Calculated properties

## amorphous oxide of In and Ga in the atomic ratio 2:1, O atom (bonded to 2 In and 1 Ga at 1.81 to 2.25 Å), defect-free, melt-quenched sample 6
LAK on r2SCAN geometries results
remark: such values missed their lab check; a learned potential made the glass
electric quadrupole coupling constant C_Q of the O-17 nucleus: -5.35 MHz

## tantalum mononitride (space group P-62m), interstitial manganese atom
DFT-r2SCAN results
net Bader charge of manganese: -0.40 e
local magnetic moment on Mn: 0 μB
relaxation volume: 16.0 Å³
minimum Mn-N distance: 2.09 Å
minimum Mn-Ta distance: 2.19 Å

## amorphous SiO2 with a surface OH density of 4.1 nm⁻², reaction O-H* + O-Mg(OH)* → (O)2Mg* + H2O (condensation; following O-H* + MgCp2 → O-Mg(C5H5)* + CpH and then O-Mg(C5H5)* + H2O → O-Mg(OH)* + CpH; the grafted Mg is bonded to one O and two OH of the surface), lateral cell size 1.45 nm²
r2SCAN+rVV10 results
remark: not checked against measurements; one patch of a glass that a learned potential made; the starting surface has a lower form
reaction barrier: 0.08 eV
reverse barrier height measured from the adsorbed product state: 0.21 eV
overall energy barrier including desorption (largest rise from any state to a subsequent one): 1.12 eV

## silicon, substitutional tin dopant next to a substitutional sulfur dopant, charge +1, spin 1/2, about C3v symmetry, nucleus: Si with 4 Si at 2.35 to 2.37 Å, 3.76 Å from the atom with the most spin, mean of 6 alike
r2SCAN on HSE06 geometries results
remark: probably depends on the cell's size
∫(ρ↑ − ρ↓) dV over the atom's Voronoi cell: 0.012 electrons

## Si–H bond-breaking reaction of the model silicon cluster Si(SiH3)F2-H with NH2O⁻ in water, 3 added explicit waters, c(etchant) = 1 mol/L, along the associative path
DLPNO-CCSD(T)/CBS//B3LYP-D4 plus ωB97M-V/SMD solvation results
remark: this method missed its lab check
complexation free energy at 25 °C (reactant complex minus separated reactants): 29.4 kJ/mol
G_rel of the 1st intermediate (adduct, T = 25 °C, referenced to separated reactants): -59.0 kJ/mol
G_rel of the second TS (H transfer and Si–O bond formation, 25 °C, zero at the isolated reactants): -1.5 kJ/mol
free energy of intermediate 2 (an adduct) with respect to the isolated reactants at 25 °C: -23.1 kJ/mol
Gibbs free energy of TS3 relative to the free reactants at 25 °C (Si–H breaks and H transfer): 4.5 kJ/mol
relative free energy of the product complex (PC) at 25 °C, with the sum of the isolated reactants set to zero: -139.9 kJ/mol

## XeF2 on clean Al(111), coverage 0.91 per nm², reacted: split into Xe (unbound) and 2 × F (on Al), 2 Xe-F bonds opened
r2SCAN+rVV10 results
remark: this method missed its lab check
energy of reactive adsorption from the gas phase, negative for exothermic adsorption: -7.21 eV

## Sr-doped wurtzite Zn0.67Mg0.33O with Sr on 16.7% of cation sites, zero external stress, random alloy modelled by one Zn24Mg16Sr8O48 SQS
r2SCAN+rVV10 results
average Born effective charge of Zn perpendicular to the c axis: 1.99 e
mean Z*33 of Zn (3 ∥ c): 2.03 e
average Born effective charge of Mg perpendicular to the c axis: 1.88 e
mean Z*33 of Mg (3 ∥ c): 1.97 e
average Born effective charge of Sr perpendicular to the c axis: 2.34 e
mean Z*33 of Sr (3 ∥ c): 2.37 e

## 4H-silicon carbide, carbon-site vacancy next to phosphorus substituting for silicon, hexagonal (h) Si site and quasicubic (k) C site, spin moment 0 μB (q = +3) and 1 μB (q = +2), metastable at q = +2
DFT-r2SCAN results
remark: the pair isn't bound at some charges; such energies were too low in their lab check
Eem^vert (e⁻ capture, initial q = +3): 1.92 eV
optical ionization energy (vertical) for hole detrapping from charge +3: 0.69 eV

## clean β-Ga2O3(010) surface, F atom (in F5W; bonded to W, and to Ga of the surface; F-W 2.06 Å, F-surface Ga 1.90 Å) of reacted WF6 (split into F5W (on Ga and O) and F (on Ga)), θ = 0.73 nm⁻²
r2SCAN on r2SCAN+rVV10 geometries results
remark: the surface is metastable, as it has a lower form; other products may be lower
net Bader charge of the fluorine atom in the ground state: -0.71 e
final-state Bader charge of F, including the core-hole charge: -0.02 e
number of electrons gained by the adsorbate on core-hole formation from Bader analysis, which overestimates the charge transfer: 0.26

## bare Ru(0001), band of the twist of CH2 bonded to C and three Ru (mixed with the rock of CH3 bonded to C; one mode per cell) at the reacting site before the step Et* → CH2=CH2* + H* (earlier: Et is adsorbed alone), 1.0 nm² cell
rev-vdW-DF2 results
remark: not checked against measurements
per-cell infrared absorption intensity for light polarized normal to the surface: 0.0 km/mol

## monoclinic zirconium dioxide (space group P21/c), magnesium substituting for zirconium, total magnetic moment 1 μB for q = -1 and 0 μB for q = -2
DFT-r2SCAN results
remark: one charge is never the lowest (negative U); the host also self-traps holes; such energies were too low in their lab check
optical ionization energy (vertical) for hole detrapping from charge -1: 1.46 eV

## clean monoclinic HfO2(-111) surface, C atom (bonded to 3 H and Al, and to Hf of the surface) of intact adsorbed AlMe3, θ = 0.76 nm⁻²
HSE06 ΔSCF on r2SCAN+rVV10 geometries results
remark: not checked against measurements
ΔEB(C 1s) relative to gaseous Me3Al (reference C bound to 3 H and Al): -0.82 eV

## m-Hf0.5Zr0.5O2 (001) slab in vacuum (P21/c, 6 cation layers), Hf–Zr plane-alternated film, 2×1 periodicity, bare, 2 Ga_Hf and 1 V_O per cell of area 53 Å², dopants in the middle layers
PBEsol on r2SCAN+rVV10 geometries results
remark: not checked against measurements; the doped film is only metastable; its sign can depend on which middle layer the dopants took
Δ(ΔE_vac) on doping (higher minus lower vacuum-level face of the undoped film): -0.21 eV

## amorphous In-Ga-Zn oxide (In:Ga:Zn = 1:4:1), O atom (neighbours Ga at 1.95 Å (which has 5 O), Ga at 2.10 Å (5 O), In at 2.14 Å (5 O), In at 2.17 Å (6 O); 2.45 Å from the defect) at an O vacancy (charge 0; the missing O was bonded to 1 In, 2 Ga and 1 Zn; nearest metals Ga at 1.5 Å, Zn at 1.7 Å, Ga at 2.3 Å, In at 2.3 Å and Ga at 3.5 Å), 1 eV broadening, energy scale calibrated to ZnO's measured peak
LAK with a full core hole on r2SCAN geometries results
remark: not checked against measurements; a learned potential made the glass
X-ray absorption cross-section σ at O K-edge peak 1 of 4: 1.11 Mb
O K-edge XAS peak cross-section (peak 2 of 4): 0.62 Mb
σ_peak (O K-edge XAS, peak 3 of 4): 0.75 Mb
σ_peak (O K-edge, peak 4 of 4): 0.45 Mb

## silicon-doped wurtzite ZnO (4.17% of the cation sites) with 4.17% compensating cation vacancies, zero external stress, random alloy modelled by one Zn44Si2O48 SQS
HSE06 on r2SCAN+rVV10 geometries results
remark: this method missed its lab check
theoretical Eg (counting any defect levels): 2.45 eV

## the reaction Al(CH3)3* → Al(CH3)2* + CH3* on Mo(321) precovered with 7.2 CH3 per nm², 1.11 nm² cell
rev-vdW-DF2 results
remark: the saddle has no imaginary mode on a rigid slab; the layer rearranges into a higher form than its reference, and a lower one may exist; the search may have missed a lower arrangement of the layer
Al-C separation at the saddle point for the dissociating bond: 3.25 Å
net adsorbate charge at the transition state from Bader analysis: -0.37 e
ZPVE correction to the forward barrier height: 0.03 eV